Simulation summary

Re substituting for Mg in wolframite-type MgMoO4 (P2/c) (1 in 4) was studied in DFT (r2SCAN), where its cell spin magnetic moment equals 1 μ_B and its largest atomic spin magnetic moment equals 2.037 μ_B.
Within DFT (r2SCAN), a (11-20)-oriented Ru6Pt surface (R-3m, no. 166) (4.0 Å thin film) is found to have a surface formation energy of 2.81 J/m².